First-principles data

crystal; case; theory; remark; Zr 3d5/2 chemical shift referenced to the substrate's own Zr 3d5/2 line [eV]; initial-state term of ΔE_B(Zr 3d5/2) relative to the substrate line [eV]; final-state relaxation term in BE(Zr 3d5/2) − BE(substrate Zr 3d5/2) [eV]
hydroxylated monoclinic ZrO2(001), with 7.5 bridging OH per nm²; "surface Zr atom (bonded to 6 O, and to O of the adsorbate; 1.1 Å below the adsorbate-free surface's top heavy atom) beside the adsorbed product of the step O-Hf(NMe2)3* + H2O → O-Hf(NMe2)2(OH)* + HNMe2 (earlier: Hf(NMe2)4 binds at O-H and loses NMe2 as HNMe2), coverage 0.93 per nm²"; r2SCAN ΔSCF on r2SCAN+rVV10 geometries; "its lab check passed, but had no case like this; the product may have lower forms; less sure for a transition metal in a compound"; -0.07; -0.21; 0.14